Calculated properties

r²SCAN+rVV10 run on thulium sesquitelluride (Tm2Te3) [Fddd, #70] finished: energy separation between the two highest valence bands = 0.00 eV
r²SCAN+rVV10 run on C15H13ClN2O2 [P-1, #2] finished: energy separation between the two highest valence bands = 0.04 eV
DFT-r2SCAN run on Tl4HgU3O12 [Im-3m, #229] finished: energy separation between the two highest valence bands = 0.00 eV
r²SCAN+rVV10 run on CdZnSe2 [P-4m2, #115] finished: energy separation between the two highest valence bands = 0.00 eV
DFT-r2SCAN run on Ca2AuP [Fm-3m, #225] finished: energy separation between the two highest valence bands = 1.36 eV
r²SCAN+rVV10 run on TiAt2Br [Amm2, #38] finished: energy separation between the two highest valence bands = 0.86 eV
DFT-r2SCAN run on RbLiMo3O10 [Pnma] finished: energy separation between the two highest valence bands = 0.00 eV
DFT-r2SCAN run on zinc ultraphosphate (ZnP4O11) [P21/c, #14] finished: energy separation between the two highest valence bands = 0.00 eV
DFT-r2SCAN run on LuGa(BO3)2 [R-3, #148] finished: energy separation between the two highest valence bands = 0.15 eV
r²SCAN+rVV10 run on K2Au2SnS4 [P-1] finished: energy separation between the two highest valence bands = 0.22 eV
r²SCAN+rVV10 run on NdSBr [P21/c, #14] finished: energy separation between the two highest valence bands = 0.00 eV
DFT-r2SCAN run on K2Hf(PO4)2 [P-3, #147] finished: energy separation between the two highest valence bands = 0.00 eV
r²SCAN+rVV10 run on Ba3PbBr4F4 [P4mm] finished: energy separation between the two highest valence bands = 0.00 eV
r²SCAN+rVV10 run on NaLiSr2Br6 [R3, #146] finished: energy separation between the two highest valence bands = 0.00 eV
DFT-r2SCAN run on rhombohedral C3S finished: energy separation between the two highest valence bands = 0.00 eV
DFT-r2SCAN run on BaZr2O5 [C2/m] finished: energy separation between the two highest valence bands = 0.31 eV
DFT-r2SCAN run on Ba4AlNbO8 [P21/c, #14] finished: energy separation between the two highest valence bands = 0.00 eV
DFT-r2SCAN run on barium molybdate(VI) (BaMoO4) [Pnma, #62] finished: energy separation between the two highest valence bands = 0.00 eV
DFT-r2SCAN run on SrTiF6 [R-3] finished: energy separation between the two highest valence bands = 0.00 eV
r²SCAN+rVV10 run on Cs2ZnSiSe4 [Fddd, #70] finished: energy separation between the two highest valence bands = 0.00 eV
r²SCAN+rVV10 run on K2MgCl4 [I4/mmm] finished: energy separation between the two highest valence bands = 0.03 eV
r²SCAN+rVV10 run on C13H14N4O5 [P-1, #2] finished: energy separation between the two highest valence bands = 0.01 eV
DFT-r2SCAN run on FrIn(SeO4)2 [P-3] finished: energy separation between the two highest valence bands = 0.00 eV
DFT-r2SCAN run on pyrochlore dysprosium dititanate finished: energy separation between the two highest valence bands = 0.00 eV